DFT results

compound; space group; case; theory; remark; result
orthorhombic Ru₃Ga₂Al; No. 65; (100) surface plane, film 4.2 angstroms in thickness; hybrid DFT (HSE06); -; density of states within about 0.2 eV of the Fermi energy 0.525 states/eV per atom
cubic AuNiSb; No. 216; (110) surface plane, film 10.6 angstroms in thickness; hybrid DFT (HSE06); doubtful; density of states within about 0.2 eV of the Fermi energy 0.456 states/eV per atom
monoclinic Sc₂Zr₃Ni₂; No. 12; -; hybrid DFT (HSE06); -; density of states within about 0.2 eV of the Fermi energy 0.700 states/eV per atom
tetragonal Co₂Pt₃Cu; No. 123; (110) surface plane, film 7.6 angstroms in thickness; DFT (r2SCAN); -; "density of states within about 0.2 eV of the Fermi energy 0.770 states/eV per atom; spin polarisation near the Fermi level -47.66 %; largest local spin magnetic moment μ_spin 2.217 μ_B"
TaSn; -; (001) surface slab, ~11 Å thick, outermost Sn replaced by Pb; hybrid DFT (HSE06); -; density of states within about 0.2 eV of the Fermi energy 0.339 states/eV per atom
monoclinic Rh₄NiZn; No. 12; (100) surface plane, film 13.0 angstroms in thickness; DFT (r2SCAN); -; density of states within about 0.2 eV of the Fermi energy 1.494 states/eV per atom
TiTaZnC; -; (11-20) surface slab, thickness: approx. 9 Å, indexing: ordered cell, substitution: Hf for outermost Ti; MS-B86bl; -; density of states within about 0.2 eV of the Fermi energy 0.524 states/eV per atom
tetragonal Sr₃MgIn₂; No. 123; (110) surface plane, film 5.7 angstroms in thickness; hybrid DFT (HSE06); -; density of states within about 0.2 eV of the Fermi energy 0.798 states/eV per atom